Computed values

formula & symmetry & system & functional & remark & lowest principal value of the saddle's elastic dipole less the ground state's orientation average (positive if it expands the crystal) [eV] & middle principal value of the saddle's elastic dipole less the ground state's orientation average (positive if it expands the crystal) [eV] & highest principal value of the saddle's elastic dipole less the ground state's orientation average (positive if it expands the crystal) [eV] \\
\hline
rutile germanium oxide & P4$_2$/mnm & Ta–vacancy pair moving on the Ge sublattice, path: the lowest for long-range travel along one line, charge -3 & HSE06 & not checked against measurements & 3.1 & 16.0 & 17.4 \\
wurtzite BeO & P63mc & Ni migration by the vacancy mechanism, path: the lowest for long-range travel within one plane, on Be's site, paired with a vacancy of Be, charge -2 & HSE06 & a rival form or path lies close; the supercell may bias an open shell's anisotropy; not checked against measurements & -5.4 & -0.6 & 12.3 \\
ZrSiO4 & I41/amd & Br migration by the interstitial mechanism, path: the lowest for long-range travel along one line, charge +1 & HSE06 & a rival form or path lies close; not checked against measurements & -7.0 & 0.1 & 20.1 \\
ZB gallium(III) arsenide & - & $\mathrm{Ag_{i}}$ diffusion, path: the lowest for long-range travel, charge +1 & PBEsol & a rival form or path lies close; the same calculation in r2SCAN missed its lab check & -0.7 & 2.9 & 2.9 \\
cubic BAs & F-43m & Ti migration by the interstitial mechanism, path: the lowest for long-range travel, charge +1 & r²SCAN & a change of spin could lower the barrier; not checked against measurements & -5.7 & 9.4 & 13.8 \\
cubic Sc2O3 & Ia-3 & Ga migration by the vacancy mechanism, path: the lowest for long-range travel, on Sc's site, paired with a vacancy of Sc, charge -3 & PBEsol & a rival form or path lies close; not checked against measurements & -9.0 & -2.4 & 4.4 \\
zinc-blende indium(III) phosphide & F$\bar{4}$3m & $\mathrm{Pd_{i}}$ diffusion, path: the lowest for long-range travel, charge 0 & HSE06 & the same calculation in r2SCAN missed its lab check & -1.4 & 0.4 & 2.4 \\
c-boron nitride & - & $\mathrm{Ni_{i}}$ diffusion, path: the lowest for long-range travel, charge 0 & PBEsol & not checked against measurements & -14.4 & -4.9 & 19.9 \\
rhombohedral lanthanum aluminum oxide & R$\bar{3}$c & $\mathrm{He_{i}}$ diffusion, path: the lowest for long-range travel, charge 0 & PBEsol & rough, as the host's stress is far from linear; depends on the cell's size; not checked against measurements & -6.8 & -2.4 & 15.1 \\
Si2N2O & Cmc21 & Pd migration by the interstitial mechanism, path: the lowest for long-range travel along one line, charge +1 & PBEsol & a rival form or path lies close; the supercell may bias an open shell's anisotropy; not checked against measurements & 2.3 & 3.3 & 7.8 \\
bixbyite yttrium(III) oxide & - & $\mathrm{In_{i}}$ diffusion, path: the lowest for long-range travel, charge +3 & r²SCAN & not checked against measurements & -5.8 & 4.7 & 18.2 \\